Simulation summary

Ag₅BrI₄ [I4/mmm], +2% (110) biaxial strain by optB88-vdW => volume 28.5 A^3/atom
V₂Pt₃Zn [P4/mmm], +1.5% [001] uniaxial strain by DFT-LDA => average DOS within approximately ±0.2 eV of the Fermi level 0.587 states/eV per atom, E_strained − E_unstrained 2.584 meV atom⁻¹, uniaxial normal stress (compression negative) 4.170 GPa
Pb₄SSe₃ [R3m] by MACE-MPA-0 (machine-learned potential) => volume 38.5 A^3/atom
CoCrN2 [P63mc] by PBEsol+SOC => average DOS within approximately ±0.2 eV of the Fermi level 0.658 states/eV per atom
Ga₄AlP₂Sb₃ [R3m] by r2SCAN+rVV10 => average DOS within approximately ±0.2 eV of the Fermi level 0.024 states/eV per atom
Zr₆AlGa₂N₃ [C2/m] by DFT-LDA (remark: doubtful: it includes the strain energy of another functional's geometry) => enthalpy of formation -1.37 eV atom⁻¹
CaPbHf₂O₆ [Imm2], +2% (100) biaxial strain by r2SCAN meta-GGA => volume 13.7 A^3/atom
c-boron arsenide, uniaxial [001] strain of +3%, laterally clamped by DFT (PBEsol) => E_strained − E_unstrained 10.25 meV atom⁻¹, uniaxial normal stress (compression negative) 8.002 GPa
Ga6P5As [P-4m2] by SCAN => calculated energy gap 1.72 eV
Ta7Pt [I4/mmm], -1.5% uniaxial strain along [100], other dimensions held by LDA (VWN) => average DOS within approximately ±0.2 eV of the Fermi level 0.687 states/eV per atom
CsIrTe₂ [P6₃/mmc] by SOGGA11 (remark: doubtful) => average electronic part of the relative permittivity 12.03, mean long-wavelength refractive index 3.469
Ti2MoS5Se [P3m1] by DFT-LDA => volume 17.4 A^3/atom
Pb₂Hg₄Se₃S₃ [P1], +3% (001) biaxial strain by DFT (PBEsol) => lowest q = 0 optical phonon frequency ν_opt (minus sign if imaginary) 16.73 cm-1, average electronic part of the relative permittivity 9.420, mean long-wavelength refractive index 3.069
ScTiN [P6̄m2] by r2SCAN+D3(BJ)-ATM => volume 13.7 A^3/atom
Ti4ZnCoN2 [Amm2], +1.2% biaxial strain in the (010) plane by r2SCAN meta-GGA (remark: without LO-TO splitting) => maximum zone-center phonon frequency (no LO-TO splitting) 611 cm-1
Zn₂SSe [R3m] by DFT-LDA => volume 20.5 A^3/atom